At the r²SCAN+rVV10 level, ZnBeTe₂ in Pmc2₁ shows a density of 5.44 g/cm³ and a cohesive energy of 3.12 eV/atom.